We ran HSE on a random alloy of Ge2.667Si0.333N4 (P63/m) and found that its computed energy gap is 3.97 eV.
We ran r²SCAN on the (110) surface of Be2SeS (I-42d) (ending in Be2SeS over Be2SeS, from the bulk band edges) and found that its EA is 3.13 eV.
We ran r²SCAN on a neutral Mg vacancy in orthorhombic CuMg$_4$Y (No. 65) (lattice site 2a (0 0 0), μ_Mg at the Mg-rich limit) and found that its E$_f$ is 0.95 eV.
When cubic Ag$_3$TaTe$_4$(110) (No. 215) (top layer a half-occupied layer of Ag$_2$Te$_2$, then AgTaTe$_2$, from the bulk band edges) is calculated with r2SCAN+rVV10, the EA is 3.15 eV.
When orthorhombic C$_2$ReU(111) (No. 62) (top layer C (out of UC), then U, Re, C, Re, U (out of UC) and 4 C) is calculated with r²SCAN, the work function is 3.59 eV.
When a vacancy of Zn next to a vacancy of Zn in wurtzite ZnO (P63mc) is calculated with r²SCAN, the binding energy (($\mathrm{V_{Zn}}$–$\mathrm{V_{Zn}}$)$^{3-}$ formed from $\mathrm{V_{Zn}}^{2-}$ + $\mathrm{V_{Zn}}^{-}$, positive means attraction) is -0.51 eV.
We ran r2SCAN+rVV10 with HSE06 band edges on Ge at the As position in monoclinic As$_2$Se$_3$ (No. 14) (Wyckoff position 4e at (0.37, 0.2, 0.76)) and found that its full width at half maximum of the emission band at 300 K for electron capture at charge 0 is 0.38 eV.
We ran r²SCAN on a neutral F vacancy in hexagonal AlCsF$_4$ (No. 189) (Wyckoff 6k, frac. coords. 0.16 0.74 0.5, μ_F at the F-rich limit) and found that its E$_f$ is 6.93 eV.
When the P self-interstitial in hexagonal AgCaP (No. 189) (in the growth limit that most favours this defect) is calculated with r2SCAN with HSE06 band edges (remark: further charges may be stable), the defect formation energy at the valence band maximum (q = 0) is 2.44 eV and the defect formation energy at the valence band maximum (q = -1) is 2.46 eV.
When the S self-interstitial in orthorhombic BaPdS$_2$ (No. 63) is calculated with HSE, the (2+/0) charge transition level above the VBM is 0.01 eV and the (2+/0) charge transition level below the CBM is 1.18 eV.
We ran r2SCAN with HSE06 band edges on a Sb vacancy in tetragonal AlPd$_2$SbTi$_2$ (No. 122) (in the growth limit that most favours this defect) and found that its formation energy with the Fermi level at midgap is 3.42 eV.
When a random alloy of V0.75Nb1.25O5 (C2/c) is calculated with r²SCAN, the average volume per atom is 11.4 A^3/atom.
When a neutral O vacancy in tetragonal Be$_3$O$_4$Zn (No. 121) (O-rich chemical potentials) is calculated with r²SCAN, the unrelaxed formation energy E$_f$ is 6.95 eV and the ΔM$_{tot}$ is 0.0 μB.
When Mg at the Bi position in monoclinic Bi$_{10}$O$_{24}$Se$_3$ (No. 5) (Wyckoff site 4c, atomic coordinates 0.24, 0.5, 0.82) is calculated with r2SCAN with HSE06 band edges (remark: further charges may be stable), the (2+/+) charge transition level above the VBM is 1.13 eV, the (2+/+) charge transition level below the CBM is 2.77 eV, the (+/-) charge transition level above the VBM is 1.17 eV and the (+/-) charge transition level below the CBM is 2.74 eV.
When a Ge-on-Si antisite in monoclinic CaGeO$_5$Si (No. 15) (in the growth limit that most favours this defect) is calculated with r2SCAN with HSE06 band edges, the defect formation energy at the valence band maximum (q = 0) is 0.23 eV and the defect formation energy at the valence band maximum (q = -2) is 11.92 eV.
When the (110) surface of skutterudite IrP3 (Im-3) (ending in P over 2 P, from the bulk band edges) is calculated with r²SCAN, the ionization energy is 4.43 eV.
When hexagonal AuInY(10$\bar{1}$0) (No. 189) (top layer a half-occupied layer of AuInY, then In) is calculated with r²SCAN, the Δz of surface Y (positive away from the slab center) is -0.29 Å, the Δz of surface Au (positive away from the slab center) is -0.23 Å and the Δz of surface In (positive away from the slab center) is 0.36 Å.
When the (01-11) surface of Hf2(CN2)N2 (P-3m1) (ending in N over N and Hf2C, from the bulk band edges) is calculated with HSE, the ionization energy is 6.23 eV.
When F at the O position in cubic BaLa$_2$O$_4$ (No. 227) (in the growth limit that most favours this defect) is calculated with r2SCAN with HSE06 band edges, the formation energy with the Fermi level at midgap is -0.95 eV.
When Ni on Ag's site in CsAg5Te3 (P42/mnm) (site 8i at 0.01 0.4 0) is calculated with r2SCAN+rVV10 with HSE06 band edges, the number of unpaired electrons in the +1 charge state is 2 and the number of unpaired electrons in the 0 charge state is 1.
We ran r2SCAN+rVV10 with HSE06 band edges on a S vacancy in orthorhombic InS$_3$Sc (No. 36) (under growth conditions most conducive to the defect, on the 4a site at (0, 0.27, 0.27)) (remark: further charges may be stable) and found that its defect formation energy at the valence band maximum (q = +2) is -0.59 eV, its defect formation energy at the valence band maximum (q = +1) is 1.13 eV and its defect formation energy at the valence band maximum (q = 0) is 1.98 eV.
We ran r2SCAN+rVV10 on orthorhombic As$_2$K$_2$Pd(010) (No. 63) (top layer K, then 2 As, from the bulk band edges) and found that its ionization energy is 1.95 eV.
When F at the O position in monoclinic As$_2$BaO$_8$Zn$_2$ (No. 14) (4e position (0.44, 0.64, 0.62), grown under conditions most conducive to this defect) is calculated with r2SCAN with HSE06 band edges, the defect formation energy at the valence band maximum (q = +1) is -1.76 eV, the defect formation energy at the valence band maximum (q = 0) is 1.78 eV and the defect formation energy at the valence band maximum (q = -1) is 4.71 eV.
When a Tm vacancy in monoclinic O$_{12}$P$_4$RbTm (No. 14) (in the growth limit that most favours this defect) is calculated with r2SCAN with HSE06 band edges (remark: further charges may be stable), the defect formation energy at the valence band maximum (q = -1) is 8.53 eV, the defect formation energy at the valence band maximum (q = -2) is 9.60 eV and the defect formation energy at the valence band maximum (q = -3) is 13.47 eV.
We ran r²SCAN on tetragonal F$_7$Rb$_3$Ti(100) (No. 127) (top layer Rb, then F) and found that its Δz of surface Rb (positive away from the slab center) is -0.17 Å.
When Sc2W3O12 (Pbcn) is calculated with r²SCAN, the shortest W–O distance is 1.77 Å and the shortest Sc–O distance is 2.07 Å.
We ran r2SCAN with HSE06 band edges on In at the Zn position in monoclinic Au$_2$F$_8$Zn (No. 14) and found that its (+/0) charge transition level above the VBM is 2.46 eV and its donor ionization energy (+/0) is 1.46 eV.
We ran r²SCAN on Hf at the La position complexed with an O vacancy in hexagonal La$_2$O$_3$ and found that its binding energy (($\mathrm{Hf_{La}}$–$\mathrm{V_{O}}$)$^{3+}$ formed from $\mathrm{Hf_{La}}^{+}$ + $\mathrm{V_{O}}^{2+}$, positive means attraction) is 0.66 eV, its binding energy (($\mathrm{Hf_{La}}$–$\mathrm{V_{O}}$)$^{2+}$ formed from $\mathrm{Hf_{La}}^{+}$ + $\mathrm{V_{O}}^{+}$, positive means attraction) is 0.41 eV and its binding energy (($\mathrm{Hf_{La}}$–$\mathrm{V_{O}}$)$^{+}$ formed from $\mathrm{Hf_{La}}^{+}$ + $\mathrm{V_{O}}^{0}$, positive means attraction) is 0.28 eV.
When cubic BiCs$_3$O$_3$(100) (No. 198) (top layer Cs$_2$O, then O, from the bulk band edges) is calculated with HSE, the ionization energy is 4.06 eV.
We ran r2SCAN+U on a randomly mixed alloy of VCrWO$_6$ (No. 136) and found that its mean separation between nearest-neighbor vanadium and oxygen atoms is 2.00 Å and its mean separation between nearest-neighbor chromium and oxygen atoms is 1.98 Å.
We ran HSE on N at the O position in cubic O$_8$SnTe$_3$ (No. 206) (Wyckoff site 16c, atomic coordinates 0.17, 0.17, 0.17) and found that its (3+/2+) charge transition level above the VBM is 1.56 eV and its (3+/2+) charge transition level below the CBM is 3.09 eV.
When Cd vacancy in MgHg2Cd2Te5 (I-4m2) is calculated with r2SCAN+rVV10 with HSE06 band edges (remark: further charges may be stable), the (2+/0) charge transition level above the VBM is 0.17 eV, the (2+/0) charge transition level below the CBM is 0.88 eV, the (0/2-) charge transition level above the VBM is 0.19 eV and the (0/2-) charge transition level below the CBM is 0.85 eV.